First-principles data

With rev-vdW-DF2, we obtain for Mo3VS2Te6 in Pmm2 a unit cell dimension a of 3.442 Å, a b-axis lattice constant of 13.78 Å and a unit cell dimension c of 5.945 Å.

With DFT (LDA), we obtain for I substituting for S in orthorhombic GeS in Pnma (1 in 16) (remark: doubtful: it includes the strain energy of another functional's geometry) a substitution energy of 0.94 eV.

Calculations on a neutral Pt vacancy in Ir2PtNiSi4 in Pm (32-atom cell, from the pure elements) with PET-OMat-S (machine-learned potential) yield a formation energy E_f of 2.63 eV.

With DFT (r2SCAN), we obtain for Al5Mo in R-3c a density of states within about 0.4 eV of the Fermi energy of 0.228 states/eV per atom.

With revPBE, we obtain for zinc on the gallium site (ZnGa) (site 1 of 3) in SnGa3 in Cm (substituted fraction x = 1/24) (remark: doubtful: it includes the strain energy of another functional's geometry) a substitution energy of 0.07 eV.

Calculations on TiZrGeSi3(100) surface in C2 (6.5 Å thick layer) with DFT (PBEsol) yield an average nearest-neighbor distance of 2.579 Å, a height difference between the highest and lowest nuclei in the film of 4.464 Å and a smallest interatomic separation of 2.506 Å.

Calculations on tungsten(VI) oxide (WO3) in P4/nmm with DFT (PBE) yield a theoretical widest band gap in the vicinity of the Fermi level of 0.654 eV and a theoretical occupied-unoccupied gap of 0.654 eV. Measurements on WO3 (monoclinic, P21/c) find a band gap of 2.8 eV.

Calculations on MnFePdNi3Pt2 in Amm2 with MACE-MPA-0 (machine-learned potential) yield a formation energy per atom of -0.20 eV per atom.

With vdW-DF, we obtain for the (11-20) surface of AuAg in R-3m (4.3 Å film) a workfunction of 4.75 eV.

Calculations on nitrogen on the oxygen site (NO) in layered α-lithium aluminum oxide (-0.75% biaxial strain in the (0001) plane (cubic {111}), 1 in 14 substituted) with HSE06@PBE yield a theoretical widest band gap in the vicinity of the Fermi level of 5.560 eV, a theoretical occupied-unoccupied gap of 2.240 eV, a total magnetization of the cell of 1 Bohr magnetons and a maximum spin magnetic moment on a single atom of 0.245 Bohr magnetons.

Calculations on a slab cut parallel to the (10-10) plane of zinc oxide (ZnO) (thickness of about 11 Å, with substitution of the outermost Zn by Cd) with DFT (PBEsol) yield a theoretical VBM–CBM gap of 0.39 eV.

Calculations on a sheet of TiSeS with hybrid DFT (HSE06) yield a theoretical VBM–CBM gap of 1.14 eV.

Calculations on germanium on the gallium site (GeGa) in GaHf2Sb3 in P-4m2 (substituted fraction x = 1/4) with DFT (PBE) yield a density of states within about 0.4 eV of the Fermi energy of 0.353 states/eV per atom.

Calculations on SnSi3C2Ge2 in P3m1 with DFT (PBE) (remark: doubtful) yield a density of states within about 0.4 eV of the Fermi energy of 0.116 states/eV per atom.

Calculations on an isolated sheet of GeBiSbTe4 in R3m (1 monolayer) with DFT (LDA) (remark: doubtful: it includes the strain energy of another functional's geometry) yield a cleaving energy of 0.30 J/m^2.

With PBE0@PBE, we obtain for norsethite MgBaC2O6 in R-3m a theoretical VBM–CBM gap of 6.96 eV.